Simulation summary

crystal  space group  theory  result
Ti5Si4  P41212, #92  r²SCAN  ⟨q_Bader⟩(Ti) 1.23 e; ⟨q_Bader⟩(Si) -1.54 e
FeBi25O39  R3, #146  r²SCAN+U  ⟨q_Bader⟩(Bi) 1.87 e; ⟨q_Bader⟩(Fe) 1.77 e; ⟨q_Bader⟩(O) -1.24 e
IrRh2Hf  P4/mmm, #123  r²SCAN  ⟨q_Bader⟩(Hf) 1.83 e; ⟨q_Bader⟩(Rh) -0.49 e; ⟨q_Bader⟩(Ir) -0.86 e
Mg5TiIr6  Immm  r²SCAN  ⟨q_Bader⟩(Mg) 1.62 e; ⟨q_Bader⟩(Ti) 1.62 e; ⟨q_Bader⟩(Ir) -1.62 e